Compound  Symmetry  Case  Functional  Result
CaYZn intermetallic  No. 107  -  rMS-RPBEl  density of states N(E) averaged over approximately EF ± 0.2 eV 1.005 states/eV per atom; mean magnitude of the group velocity on the Fermi surface 2.615 10⁵ m/s
ZnSnBi2  I-42d  -0.75% uniaxial strain along [001]  MS-PBEl  density of states N(E) averaged over approximately EF ± 0.2 eV 0.105 states/eV per atom
V4NiPd intermetallic  No. 65  -1.5% (001) biaxial strain  rMS-RPBEl  density of states N(E) averaged over approximately EF ± 0.2 eV 0.994 states/eV per atom
niobium vanadium silicide (NbV2Si6)  No. 21  -  HSE06 hybrid DFT  density of states N(E) averaged over approximately EF ± 0.2 eV 0.341 states/eV per atom
vanadium tungsten carbide (VWC)  No. 157  fixed TiWC cell  GGA-PBEsol  density of states N(E) averaged over approximately EF ± 0.2 eV 0.578 states/eV per atom
hafnium niobium tungsten carbide (HfNbW2C4)  No. 65  -  r2SCAN meta-GGA  density of states N(E) averaged over approximately EF ± 0.2 eV 0.331 states/eV per atom
Ge2MoSi4Ti2  No. 21  -  GGA-PBEsol  density of states N(E) averaged over approximately EF ± 0.2 eV 0.301 states/eV per atom; shear modulus (VRH average) 133.6 GPa; VRH Young's modulus 315.5 GPa; Poisson's ratio (Voigt–Reuss–Hill average) 0.181; aggregate compressional wave velocity VP 7.638 km s⁻¹; polycrystalline shear wave velocity 4.769 km s⁻¹
Hf2Ti2O  P4/mmm  +2% uniaxial strain along [110]  HSEsol  density of states N(E) averaged over approximately EF ± 0.2 eV 0.501 states/eV per atom; total energy per atom referenced to zero strain 4.740 meV/atom; axial stress under uniaxial loading (tensile positive) 4.845 GPa
V3In intermetallic  No. 223  -  DFT-LDA  density of states N(E) averaged over approximately EF ± 0.2 eV 1.912 states/eV per atom
Pt3Pd intermetallic  No. 139  +1.5% (001) biaxial strain  r2SCAN+SOC  density of states N(E) averaged over approximately EF ± 0.2 eV 1.593 states/eV per atom; mean magnitude of the group velocity on the Fermi surface 2.774 10⁵ m/s; total energy per atom referenced to zero strain 4.026 meV/atom; average of the two in-plane principal stresses (tension taken as positive) 2.611 GPa
AsCdSbSn  No. 160  +1.5% [0001] uniaxial strain  OFR2  density of states N(E) averaged over approximately EF ± 0.2 eV 0.064 states/eV per atom; total energy per atom referenced to zero strain 1.690 meV/atom; axial stress under uniaxial loading (tensile positive) 0.971 GPa
GeSiC  P-3m1  -  AM05  density of states N(E) averaged over approximately EF ± 0.2 eV 0.135 states/eV per atom
TiTa2Mo intermetallic  No. 225  fixed TiV2Mo cell  GGA-PBEsol  density of states N(E) averaged over approximately EF ± 0.2 eV 1.169 states/eV per atom; mean magnitude of the group velocity on the Fermi surface 5.605 10⁵ m/s; polarization-averaged intraband plasma energy 9.017 eV; orientationally averaged ρλ figure of merit 3.968 10⁻¹⁶ Ω m²
francium copper chloride (Fr2CuCl5)  No. 123  -  GGA-PBEsol  density of states N(E) averaged over approximately EF ± 0.2 eV 0.531 states/eV per atom; near-EF spin polarization 36.72 %; highest spin magnetic moment among all atomic sites 0.225 μB
niobium tungsten titanium carbide (Nb2W2TiC5)  No. 156  -  WC  density of states N(E) averaged over approximately EF ± 0.2 eV 0.511 states/eV per atom
barium platinum phosphide (BaPt3P)  No. 99  fixed SrPt3P cell  r2SCAN meta-GGA  density of states N(E) averaged over approximately EF ± 0.2 eV 0.559 states/eV per atom; polarization-averaged intraband plasma energy 4.190 eV; in-plane Drude plasma frequency 3.664 eV; c-axis unscreened plasma energy 5.081 eV; orientationally averaged ρλ figure of merit 15.07 10⁻¹⁶ Ω m²; ab-plane ρ × λ 17.44 10⁻¹⁶ Ω m²